Formula  Space group  System  Theory  Remark  Result
Ti2ZrMoS8  P2/m  -  TM  -  electronic density of states near the Fermi level (within about 0.4 eV) 0.361 states/eV per atom; spin polarization near the Fermi level 16.79 %; highest spin moment of any atom 0.952 μ_B
Al4Ti5  P63/mcm  on the lattice of Zr5Al4  DFT-r2SCAN  -  electronic density of states near the Fermi level (within about 0.4 eV) 0.934 states/eV per atom; spin polarization near the Fermi level -2.49 %; highest spin moment of any atom 0.962 μ_B
ordered Sn0.375Si0.625C  P3m1  at 0.5 GPa  rev-vdW-DF2  -  electronic density of states near the Fermi level (within about 0.4 eV) 0.188 states/eV per atom
PdNiPt8La2  P63/mmc  -  HISS  -  electronic density of states near the Fermi level (within about 0.4 eV) 0.522 states/eV per atom
AgGe2Te3  C2/c  -  DFT-r2SCAN  -  electronic density of states near the Fermi level (within about 0.4 eV) 0.428 states/eV per atom; total energy with respect to the Immm-ordered phase 6.587 meV atom⁻¹
WTa3SeTe7  R3m  -  OFR2  -  electronic density of states near the Fermi level (within about 0.4 eV) 0.559 states/eV per atom
AgInSe2  P4/mmm  -  DFT-PBEsol  -  electronic density of states near the Fermi level (within about 0.4 eV) 0.389 states/eV per atom; total energy with respect to the R-3m-ordered phase 37.25 meV atom⁻¹
Cu3Te6BrCl2  P1  on the lattice of Au3Te6BrCl2  DFT-HSE06  -  electronic density of states near the Fermi level (within about 0.4 eV) 0.205 states/eV per atom
FeWP2  P-6m2  -  DFT-HSE06  doubtful: the average over energy may be far from the value at the Fermi level itself, and can even change the other way  electronic density of states near the Fermi level (within about 0.4 eV) 0.362 states/eV per atom
Nb3Si  I-4  -  DFT-PBEsol  -  electronic density of states near the Fermi level (within about 0.4 eV) 0.803 states/eV per atom
Sr2PtAuGa12  I4/mmm  +2% biaxial strain in the (100) plane  DFT-HSE06  -  electronic density of states near the Fermi level (within about 0.4 eV) 0.247 states/eV per atom; E_strained − E_unstrained 5.805 meV atom⁻¹; half-trace of the in-plane stress tensor (compression negative) 2.250 GPa
ordered Ga2Te0.75Se0.25  Amm2  -  DFT-PBEsol  -  electronic density of states near the Fermi level (within about 0.4 eV) 0.298 states/eV per atom
ZnCo3Mn2  P-3m1  -  PBEsol+SOC  -  electronic density of states near the Fermi level (within about 0.4 eV) 1.006 states/eV per atom; highest spin moment of any atom 2.519 μ_B; maximum absolute site-resolved orbital moment m_orb 0.036 μ_B
Mo3RuIrPt  Amm2  at 4 GPa  DFT-r2SCAN  -  electronic density of states near the Fermi level (within about 0.4 eV) 0.744 states/eV per atom
C12H12Br4CuN2  P-1  -  rVV10  doubtful: a missing or small moment may come from starting with too little spin, or none  electronic density of states near the Fermi level (within about 0.4 eV) 0.086 states/eV per atom
Cu3SnO4  Amm2  -  DFT-r2SCAN  -  electronic density of states near the Fermi level (within about 0.4 eV) 0.539 states/eV per atom
Ti2Zr3Si3  Cmcm  +1% biaxial strain in the (100) plane  OFR2  -  electronic density of states near the Fermi level (within about 0.4 eV) 0.877 states/eV per atom
Ni6CoFeB4  Amm2  -  SCAN  -  electronic density of states near the Fermi level (within about 0.4 eV) 0.625 states/eV per atom; spin polarization near the Fermi level -30.03 %; highest spin moment of any atom 2.757 μ_B
V3Se4  P-1  -1.5% uniaxial strain along [001]  DFT-PBEsol  -  electronic density of states near the Fermi level (within about 0.4 eV) 0.609 states/eV per atom; highest spin moment of any atom 1.572 μ_B; E_strained − E_unstrained 1.772 meV atom⁻¹; σ (uniaxial, tension positive) -2.363 GPa
Cu2ZnGeS4  Ama2  +1.5% biaxial strain in the (100) plane  DFT (LDA)  -  electronic density of states near the Fermi level (within about 0.4 eV) 0.313 states/eV per atom
Fe2Co2Pd4As3P  Fmm2  +2.4% shear strain between [010] and [001]  DFT-HSE06  -  electronic density of states near the Fermi level (within about 0.4 eV) 0.396 states/eV per atom; E_strained − E_unstrained 0.952 meV atom⁻¹; τ_shear 0.937 GPa
TaNb2WTe8  P-6m2  -  vdW-DF-C09  -  electronic density of states near the Fermi level (within about 0.4 eV) 0.627 states/eV per atom
ZrTaFe3Co  R3m  -  MS-PBEl  -  electronic density of states near the Fermi level (within about 0.4 eV) 0.948 states/eV per atom; highest spin moment of any atom 1.762 μ_B
GaIn5N5As  Cm  -2% biaxial strain in the (001) plane  DFT (LDA)  -  electronic density of states near the Fermi level (within about 0.4 eV) 0.076 states/eV per atom
In8AlGaP6Bi4  C2  -  DFT-r2SCAN  -  electronic density of states near the Fermi level (within about 0.4 eV) 0.064 states/eV per atom
Cu2Ca3O4Cl2  I4/mmm  +1% biaxial strain in the (100) plane  LAK  -  electronic density of states near the Fermi level (within about 0.4 eV) 0.143 states/eV per atom
ordered PdSe0.875S0.125  P1  at 1.5 GPa  DFT-PBEsol  doubtful: the average over energy may be far from the value at the Fermi level itself, and can even change the other way  electronic density of states near the Fermi level (within about 0.4 eV) 0.356 states/eV per atom
LaYScGaC  Pmmm  +0.8% biaxial strain in the (001) plane  DFT-r2SCAN  -  electronic density of states near the Fermi level (within about 0.4 eV) 0.443 states/eV per atom; E_strained − E_unstrained 1.393 meV atom⁻¹; half-trace of the in-plane stress tensor (compression negative) 1.210 GPa
niobium ditelluride  P63/mmc  +1% biaxial strain in the (0001) plane  DFT-r2SCAN  -  electronic density of states near the Fermi level (within about 0.4 eV) 0.645 states/eV per atom
Pb4Si7C  Pm  on the lattice of Sn4Si7C  DFT-PBEsol  -  electronic density of states near the Fermi level (within about 0.4 eV) 0.241 states/eV per atom
WSn2PtTe8  P3m1  -  vdW-DF2  -  electronic density of states near the Fermi level (within about 0.4 eV) 0.664 states/eV per atom
niobium arsenide  Cmcm  -  AM05  -  electronic density of states near the Fermi level (within about 0.4 eV) 0.518 states/eV per atom